Simulation summary

Crystal; Space group; Case; Functional; Remark; Result; lab value
InAl2Nb6C3; Cm; -; PBEsol; -; cell volume per atom 14.7 Å^3/atom; -
SnGeSeTe; Pmc21; -; r2SCAN+rVV10; -; bulk modulus 26 GPa; -
Zr2MoAu; Fm-3m; on the lattice of Ti2MoAu; r²SCAN; -; electron-phonon resistivity at 300 K 14.9 μΩ-cm; -
Pd4Y3LaO10; Pm; +1.2% biaxial strain in the (001) plane; PBEsol; doubtful; ε(0) 19.9; -
RhV; P2/m; -1% biaxial strain in the (001) plane; LDA; -; calculated electronic band gap 0.00 eV; -
SnSi2; I41/amd; -1.5% biaxial strain in the (001) plane; r²SCAN; -; cell volume per atom 24.1 Å^3/atom; -
Al2CS; I-42d; -; rMS-RPBEl; -; E_form -0.58 eV per atom; -
Cr3Ge; Pm-3n; -1% biaxial strain in the (001) plane; r²SCAN; -; "D_calc 8.195 g/cm³; mean distance to the closest neighbouring atom 2.323 Å; shortest bond length from Cr to its first coordination sphere 2.244 Å; d_max from Cr to its first coordination shell 2.789 Å; strain perpendicular to the (001) plane 0.580 %"; unstrained Cr3Ge (cubic, Pm-3n): density 7.68 g/cm³
Li2AlRhO4; P2/m; -; DD-r2SCANH; -; calculated lowest direct bandgap 4.486 eV; -
L12 NiPt3; Pm-3m; -; r2SCAN+SOC; -; "density of states within about 0.2 eV of the Fermi energy 1.337 states/eV per atom; maximum site-projected spin moment 0.969 μ_B; max. abs. orbital moment on a single atom 0.079 μ_B"; -
GaRh3; Pm-3m; -; PBEsol+DMFT; -; "largest lasting magnetic moment of any d shell in the paramagnetic regime 0.111 μ_B; largest equal-time local magnetic moment of any d shell 1.253 μ_B; quasi-particle mass in units of the bare band mass 1.193"; -
Zn4Cd3Se7; R3m; +1% biaxial strain in the (0001) plane; Stillinger-Weber (force field); -; "strain energy 2.025 meV per atom; mean in-plane stress σ_∥ (positive = tensile) 1.298 GPa"; -
Mg5CaN4; C2; -; r2SCAN+D4; -; ε(0) 13.7; -
GaInAsSb; R3m; -; r²SCAN; -; "lattice constant a 4.327 Å; lattice constant c 21.41 Å; D_calc 5.471 g/cm³; mean distance to the closest neighbouring atom 2.620 Å"; -
ZrS2; Fd-3m; -; HSE06; -; "D_calc 3.618 g/cm³; mean distance to the closest neighbouring atom 2.564 Å; lattice constant a 10.45 Å; avg. NN distance at the Zr site (6 neighbors) 2.564 Å"; ZrS2 (P-3m1): density 3.78 g/cm³
ScAlCl6; C2; on the lattice of YAlCl6; DD-r2SCANH+SOC; -; calculated electronic band gap 6.99 eV; -
GaIn4As5; Imm2; -; LAK; doubtful: it includes the strain energy of another functional's geometry; E_form -0.44 eV per atom; -
ZnMgSeTe; R3m; -1.6% biaxial strain in the (0001) plane; DSH; -; calculated electronic band gap 2.84 eV; -
AlIn3As2Sb2; P3m1; -1% uniaxial strain along [0001]; HSEsol; -; "calculated lowest direct bandgap 0.176 eV; uniaxial stress (tension positive) -1.152 GPa"; -
TaTi2Ge3; P2/m; -; HSE12+SOC; -; calculated electronic band gap 0.00 eV; -
Sc2PN; P4/mmm; at 4.5 GPa; HSE06; -; density of states within about 0.2 eV of the Fermi energy 0.040 states/eV per atom; -
InNiTi; P63/mmc; -; PET-OMat-S (machine-learned potential); -; E_form -0.25 eV per atom; -
Ni4TiSc; F-43m; -; HSE03; -; cell volume per atom 12.9 Å^3/atom; -
TaAlB4; P6/mmm; -; HSE06; without LO-TO splitting; maximum zone-center phonon frequency (no LO-TO splitting) 999 cm⁻¹; -
Rh2LaSi2N; I4/mmm; -; PBEsol; -; bulk modulus 179 GPa; -
NbSr2O4; I4/mmm; -1% uniaxial strain along [110]; r²SCAN; -; cell volume per atom 14.5 Å^3/atom; -
SrBa3O4; Pm-3m; +4.5% shear strain between [110] and [001]; MGGAC; -; calculated electronic band gap 2.62 eV; -
Ag2Cu3Ni; P-3m1; +1% uniaxial strain along [0001]; optB88-vdW; -; "density of states within about 0.2 eV of the Fermi energy 0.477 states/eV per atom; strain energy 0.789 meV per atom; uniaxial stress (tension positive) 1.494 GPa"; -
ScPt2Pb; Fm-3m; on the lattice of ScCo2Pb; r2SCAN+rVV10; -; "density of states within about 0.2 eV of the Fermi energy 0.423 states/eV per atom; mean Fermi speed 7.205 10⁵ m/s"; -
TaScO4; I41/a; -; r²SCAN; -; hole conductivity effective mass (directional harmonic mean) 1.768 m0; -
Zr2As; I4/mmm; at 8 GPa; HSE06; -; lowest zone-center optical phonon frequency (negative if imaginary) 102.5 cm⁻¹; -
MgAgKS2; P2/c; -; SevenNet-l3i5 (machine-learned potential); -; lowest zone-center optical phonon frequency (negative if imaginary) 39.74 cm⁻¹; -